Simulation summary

crystal & space group & theory & magnetic moment [μB/atom] \\
\hline
Y$_{6}$Fe$_{2}$Au & Immm, #71 & r2SCAN & 0.00 \\
KRhUSe3 & Cmcm & r²SCAN+rVV10 & 0.00 \\
CeMnH$_{5}$ & Cmcm, #63 & r2SCAN & 0.00 \\
Sc$_{2}$FePt$_{9}$ & P4/mmm, #123 & r2SCAN & 0.43 \\